DFT results

crystal	system	method	remark	result
W(CH3)4* on W(110)	-	RPBE//rev-vdW-DF2	the same calculation in rev-vdW-DF2 missed its lab check	formation energy (against W(s), CH4(g) and H2(g)) 3.82 eV
SiF/δ-Ni2Si(100) (Ni-terminated, axes b < a < c)	-	r²SCAN+rVV10//rev-vdW-DF2	the same calculation in rev-vdW-DF2 missed its lab check	formation energy (against HF(g), SiH4(g) and H2(g)) -1.96 eV
Ir(CH2CHCH2)(CO)2* on Ir(211)	-	RPBE//rev-vdW-DF2	the same calculation in rev-vdW-DF2 missed its lab check	formation energy (against Ir(s), CH4(g), H2O(g) and H2(g)) 4.88 eV
CH3C(C)O* on Ru(0001)	-	r²SCAN+rVV10//rev-vdW-DF2	the same calculation in rev-vdW-DF2 missed its lab check	formation energy (against CH4(g), H2O(g) and H2(g)) 2.86 eV
F_i in a-In-Ga-O (In:Ga = 2:1)	fluoride site at q = -1, F–In bond lengths 2.21, 2.22 and 2.65 Å, EF at the CBM, referenced to ½F2	HSE	a learned potential made the glass; not checked against measurements; one site in one model; includes a lasting rearrangement of the glass	formation energy (charge -1) -3.15 eV
SiH2SiH2 adsorbed on Si-terminated C54-TiSi2(111)	-	RPBE//rev-vdW-DF2	the same calculation in rev-vdW-DF2 missed its lab check	formation energy (against SiH4(g) and H2(g)) 0.20 eV
SiICH2CHCH2 adsorbed on the Co/Si-terminated CoSi2(110) surface	-	RPBE//rev-vdW-DF2	the same calculation in rev-vdW-DF2 missed its lab check; the surface itself rearranges	formation energy (against CH4(g), SiH4(g), HI(g) and H2(g)) 1.94 eV
interstitial O2 in low-density a-InGaZnO4 (5.24 g/cm³)	site: beside a void, form at q = 0: triplet O2, metal bonds: none on either O, EC − EF = 0 eV, reference: O2(g)	HISS	a learned potential made the glass; not checked against measurements, and a related check on crystals missed; without dispersion; one site in one model; includes a lasting rearrangement of the glass	formation energy (charge -1) -0.84 eV; formation energy (charge -2) -2.20 eV
Ir(CH2CHCH) adsorbed on Si-terminated IrSi(011) (axes b < a < c)	-	optB88-vdW//rev-vdW-DF2	the same calculation in rev-vdW-DF2 missed its lab check	formation energy (against Ir(s), CH4(g) and H2(g)) 3.32 eV
substitutional nitrogen impurity (N_O) in amorphous In-Ga-Zn-O of composition In:Ga:Zn = 10:1:1	Fermi level at the conduction band edge, reference states ½N2 and ½O2, oxygen site with original nearest neighbors Ga (1.86 Å) and In (2.18, 2.24, 2.28 Å)	DD-PBE0	a learned potential made the glass; not checked against measurements, and a related check on crystals missed; a single hole may be bound too weakly; one site in one model	formation energy (charge 0) 4.97 eV
CH3CH(CH3)NC(CH2)NCH(CH3)CH3* on Si-terminated NiSi2(111)	-	r²SCAN+rVV10//rev-vdW-DF2	the same calculation in rev-vdW-DF2 missed its lab check	formation energy (against CH4(g), NH3(g) and H2(g)) 6.36 eV
Al(CH3)2/NiAl(110) adsorption system (Al/Ni-terminated, 12.8 Al/nm² preadsorbed)	slab cell with a surface area of 0.94 nm²	RPBE//rev-vdW-DF2	the same calculation in rev-vdW-DF2 missed its lab check on clean surfaces; an adsorbed state may be short-lived	formation energy (against Al(s), CH4(g) and H2(g)) 1.29 eV; change in adsorption energy from the clean surface (positive if weaker) 0.47 eV
SiI adsorbate on a Sc/Si-terminated ScSi(010) slab (bulk axes c < a < b)	-	RPBE//rev-vdW-DF2	the same calculation in rev-vdW-DF2 missed its lab check; the program warned about an electronic state; some starts fell apart, so it may be short-lived	formation energy (against SiH4(g), HI(g) and H2(g)) -1.72 eV
CH3C(CH3)N* on Al-terminated Al3Ta(110)	-	rev-vdW-DF2	this method missed its lab check	formation energy (against CH4(g), NH3(g) and H2(g)) 1.63 eV
a Si vacancy near the interface of Si3N4 on Si(001)	3.8 Å into the Si from interface 2, at a site bonded to 4 Si, Fermi level at the VBM of Si, against Si	r²SCAN	one site in one model; includes a wider rearrangement of the stack; not converged with the cell's size; not checked against measurements	formation energy (charge +1) 3.30 eV
CH3CHCHCH2* on Rh(211)	-	r²SCAN+rVV10//rev-vdW-DF2	the same calculation in rev-vdW-DF2 missed its lab check; the slab's lower magnetic state isn't used	formation energy (against CH4(g) and H2(g)) 1.84 eV
CH3CH(CH2)OH* on Mo(110)	-	RPBE//rev-vdW-DF2	the same calculation in rev-vdW-DF2 missed its lab check	formation energy (against CH4(g), H2O(g) and H2(g)) 2.88 eV
CH adsorbate on Ru/Si-terminated RuSi(110) in the CsCl structure	-	RPBE//rev-vdW-DF2	the same calculation in rev-vdW-DF2 missed its lab check	formation energy (against CH4(g) and H2(g)) 2.04 eV
CH2OH* on Ni(111)	-	optB88-vdW//rev-vdW-DF2	the same calculation in rev-vdW-DF2 missed its lab check	formation energy (against CH4(g), H2O(g) and H2(g)) 1.20 eV
interstitial H near the interface of HfO2 on Si(001)	0.9 Å into the Si from interface 1, the upper (001) face of Si against HfO2, bonded to 1 O at charge +1, bonded to 1 Si at charge -1, Fermi level at the VBM of Si, against H2 molecules	HISS	one site in one model; not checked against measurements	formation energy (charge 0) 1.53 eV; formation energy (charge -1) 1.51 eV
vacant N site near the interface of Si3N4 on both polar faces of Al0.25Ga0.75N	interface 2, Al0.25Ga0.75N (000-1) (N face)/amorphous Si3N4, d = 5.3 Å into the Si3N4, site bonded to 3 Si atoms, Fermi level at the VBM of Al0.25Ga0.75N, against N2 molecules	r²SCAN	one site in one model; includes a wider rearrangement of the stack; not checked against measurements	formation energy (charge +2) -2.03 eV; formation energy (charge +1) -0.75 eV
substitutional nitrogen impurity (N_O) in amorphous In-Ga-Zn-O of composition In:Ga:Zn = 3:1:2	O site coordinated by one Ga (1.88 Å), one Zn (1.98 Å) and two In (2.11, 2.27 Å) in the pristine host, Fermi level at CBM, relative to ½N2 and ½O2	DD-PBE0	a learned potential made the glass; not checked against measurements, and a related check on crystals missed; one site in one model; may include the glass's own relaxation	formation energy (charge +1) 5.61 eV; formation energy (charge -1) 3.12 eV
an O vacancy near the interface of amorphous Al2O3 on amorphous SiO2	4.4 Å into the amorphous Al2O3 from interface 1, at a site bonded to 3 Al, Fermi level at the VBM of amorphous Al2O3, against O2 molecules	r²SCAN	one site in one model; not converged with the cell's size; a lower structure may be missing; not checked against measurements	formation energy (charge +2) 0.62 eV
adsorbed CCHCHCHC on the Mo–Si-terminated t-MoSi2(110) surface (t = tetragonal)	-	optB88-vdW//rev-vdW-DF2	the same calculation in rev-vdW-DF2 missed its lab check	formation energy (against CH4(g) and H2(g)) 5.17 eV
CH3CH2CHC adsorbed on the N/Ti-terminated TiN(100) surface	-	rev-vdW-DF2	this method missed its lab check	formation energy (against CH4(g) and H2(g)) 4.30 eV
CHCCH2O* on Co(0001)	-	rev-vdW-DF2	this method missed its lab check	formation energy (against CH4(g), H2O(g) and H2(g)) 3.11 eV
CH2CCHCCH2 adsorbed on the Al/Rh-terminated RhAl(110) surface	-	RPBE//rev-vdW-DF2	the same calculation in rev-vdW-DF2 missed its lab check	formation energy (against CH4(g) and H2(g)) 7.20 eV
CCCCC* on Si-terminated TaSi2(10-12)	-	RPBE//rev-vdW-DF2	the same calculation in rev-vdW-DF2 missed its lab check	formation energy (against CH4(g) and H2(g)) 9.47 eV
CHCHCHCHCC adsorbed on the Mo/N-terminated (001) surface of β-Mo2N	-	rev-vdW-DF2	this method missed its lab check	formation energy (against CH4(g) and H2(g)) 5.51 eV
Al(CH2CHCH2) adsorbed on the Al/Co-terminated CoAl(110) surface	-	rev-vdW-DF2	this method missed its lab check	formation energy (against Al(s), CH4(g) and H2(g)) 1.24 eV
vacant O site near the boundary between non-crystalline HfO2 and non-crystalline In2O3	6.5 Å into a-In2O3 from interface 1, 4 In neighbors (EF = E_VBM of a-In2O3, μ set by O2 molecules)	HSE	one site in one model; not checked against measurements	formation energy (charge 0) 3.55 eV
O vacancy near the interface of SiO2 on a Si0.75Ge0.25(110) layer strained to the Si lattice	3.4 Å deep in amorphous SiO2 from interface 2, site coordinated to 2 Si, EF = 0 measured from the Si0.75Ge0.25 VBM, molecular O2 reference	HISS	one site in one model; probably a metastable form; not checked against measurements	formation energy (charge +1) 6.69 eV